Crystal; Symmetry; Case; Functional; Average DOS within approximately ±0.2 eV of the Fermi level [states/eV per atom]
monoclinic Pd-Au-Cu compound Pd3Au4Cu (010); No. 12; film thickness 4.0 Å; PBEsol; 0.851
Pd8Cu2In; C2/m; (001) surface, 11.8 Å film; HSE06; 0.439
tetragonal Mo-Pt-Pd-Ni compound MoPtPdNi (110); No. 99; film thickness 7.7 Å; EV93; 1.199
cubic nickel arsenide Ni2As (111); No. 225; film thickness 15.6 Å; HSEsol; 0.589
Y2PdGe2; P4/mbm; (100) surface, 13.5 Å film; MS-B86bl; 0.557
tetragonal Hf-Mo-Ru compound Hf5MoRu4 (110); No. 123; film thickness 9.1 Å; HSE06; 0.567
MgSnP; P4/nmm; (100) surface, 17.5 Å film; v2-sregTM; 0.210
hexagonal yttrium aluminum telluride Y6AlTe2 (10-10); No. 189; film thickness 7.1 Å; HSE06; 0.776